r²SCAN+rVV10 predicts that a gain peak (mostly the Si-H stretch of SiH bonded to Ge and two Si) in the infrared difference spectrum (after less before, reacting groups only, field normal to the surface, 20 cm-1 line width) of the step SiH2Cl* → SiH* + HCl(g) (at two bonded surface atoms (Ge-SiH2Cl and Ge-H)) on otherwise H-covered Si(110) (1.3 nm² cell) (remark: the product may have lower forms) has a harmonic frequency of 2148 cm^-1.
r²SCAN+rVV10 gives the band of the rock of CH3 bonded to N (mixed with the antisymmetric deformation of CH3 bonded to N; the highest in wavenumber of 5 such; one mode per cell) at the reacting site after the step O-H* + SiMe2(NMe2)2 → O-SiMe(NMe2)2* + CH4 on hydroxylated α-cristobalite SiO2(101) (single silanols, 4.9 OH/nm²) (1.6 nm² cell) (remark: such values missed their lab check in r2SCAN+rVV10; the product may have lower forms) a harmonic frequency of 1326 cm^-1 and a harmonic frequency ω of the deuterated analog (D for H) of 1256 cm^-1.